OsOBr2 (space group #71), on the lattice of OsOCl2 | HSE06+D3(BJ) | density of states within about 0.2 eV of the Fermi level 0.179 states/eV per atom | mean Fermi velocity 9.907 10⁵ m/s
YAlB (space group #63) | GGA-PBEsol | resistivity at 300 K 21.0 μΩ cm
ZnIn4P4S (space group #160) | r²SCAN | energy of formation -0.46 eV per atom
Hf2ZrRh (space group P4/mmm), +1.6% uniaxial strain along [110], other dimensions held | r²SCAN | mean distance to the nearest neighbour 2.889 Å | shortest distance from Zr to its first shell of neighbours 3.116 Å | longest distance from Zr to its first shell of neighbours 3.677 Å
CsHS (space group #11), on the lattice of RbHS | r²SCAN | calculated band gap 3.60 eV
SrLaAg2Pb2 (space group P-3m1) | r2SCAN+SOC | volume 28.5 Å³ per atom
Sb2Ti4O11 (space group #12) | GGA-PBEsol | lowest optical phonon at the zone centre (negative if imaginary) -128.7 cm⁻¹ | mean electronic relative permittivity 6.818 | long-wavelength refractive index (mean over directions) 2.611
GeS2 (space group #14), on the lattice of SiS2 | rVV10 | lowest optical phonon at the zone centre (negative if imaginary) 61.25 cm⁻¹
CuHg2BSe4 (space group #82) | r²SCAN | energy of formation -0.21 eV per atom
In2AlAs3 (space group #156), on the lattice of In2AlSb3 | PBEsol+D3(BJ) | calculated band gap 0.00 eV
Rb2AuBr (space group Cmcm) | r²SCAN | energy of formation -1.19 eV per atom
Y4PNS2 (space group #10) | GGA-PBEsol | resistivity at 300 K 25.1 μΩ cm
MgIn2Cl4 (space group #12) | LDA | mean electron mass 0.76 electron masses
BaLa3Pd (space group #221) | GGA-PBEsol | density of states within about 0.2 eV of the Fermi level 2.354 states/eV per atom | shear modulus (Hill average) 6.57 GPa | Young's modulus (Hill average) 18.55 GPa | elastic constant C11 48.23 GPa | elastic constant C12 27.98 GPa | elastic constant C44 4.89 GPa
Sr2CN2F2 (space group #164), -0.5% uniaxial strain along [1-100] | optPBE-vdW | lowest optical phonon at the zone centre (negative if imaginary) 67.30 cm⁻¹
ScRhPt2 (space group #123), -1% uniaxial strain along [100] | HSE | calculated band gap 0.00 eV